First-principles data

r²SCAN gives a neutral vacant Ba site in intermetallic Ba2Sr8Mg (P4/mmm) (33-atom supercell) a mean outward shift of the defect site's first shell of neighbours of -0.040 Å and a largest shift of a host atom of 0.146 Å.

r²SCAN predicts that a neutral Nb-on-Ti antisite defect in intermetallic Ti2NbPd (P4/mmm) (32-atom supercell) has a mean outward shift of the defect site's first shell of neighbours of 0.020 Å and a largest shift of a host atom of 0.025 Å.

r²SCAN gives a neutral Ni vacancy in NiCdF6 (R-3) (32-atom cell) a mean outward shift of the defect site's first shell of neighbours of -0.049 Å and a largest shift of a host atom of 0.918 Å.

r²SCAN gives a neutral V vacancy in V6CrGe (Pm-3) (32-atom cell) a mean outward shift of the defect site's first shell of neighbours of -0.012 Å and a largest shift of a host atom of 0.252 Å.

HSE predicts that a neutral Mn-on-Te antisite defect (6-fold site) in BaCaMnTe3 (barium calcium manganese telluride) (Cmcm) (36-atom supercell) (remark: not the ground state) has a mean outward shift of the defect site's first shell of neighbours of 0.036 Å and a largest shift of a host atom of 0.165 Å.

r²SCAN predicts that a neutral vanadium-on-Au antisite defect in intermetallic V3Au2 (I4/mmm) (25-atom supercell) (remark: doubtful) has a mean outward shift of the defect site's first shell of neighbours of -0.034 Å and a largest shift of a host atom of 0.059 Å.

r²SCAN+rVV10 predicts that a neutral vacant W site (site 1 of 3) in ordered WSe1.5Te0.5 (P-6m2) (36-atom supercell) has a mean outward shift of the defect site's first shell of neighbours of 0.041 Å and a largest shift of a host atom of 0.069 Å.

r²SCAN gives a neutral Pd vacancy (site 3 of 3) in Pd5Ag4Zn (P4/mmm) (40-atom cell) a mean outward shift of the defect site's first shell of neighbours of -0.040 Å and a largest shift of a host atom of 0.068 Å.

r²SCAN gives a neutral Ir-on-Ti antisite in Ti3Nb3Ir2 (R32) (32-atom cell) a mean outward shift of the defect site's first shell of neighbours of -0.005 Å and a largest shift of a host atom of 0.026 Å.

r²SCAN gives a neutral Rb-on-Ca antisite defect in Rb2CaCl2I2 (I4/mmm) (35-atom supercell) a mean outward shift of the defect site's first shell of neighbours of 0.227 Å and a largest shift of a host atom of 0.357 Å.

r²SCAN gives a neutral vacant Se site (site 1 of 4) in ordered Cd0.75Hg0.25Se (Pm) (32-atom supercell) a mean outward shift of the defect site's first shell of neighbours of -0.176 Å and a largest shift of a host atom of 1.673 Å.

r²SCAN gives a neutral vacant O site (next to 2 Fe and 1 Zr) in Fe2ZrO5 (iron zirconium oxide) (Cmcm) (48-atom supercell) a mean outward shift of the defect site's first shell of neighbours of 0.235 Å and a largest shift of a host atom of 0.326 Å.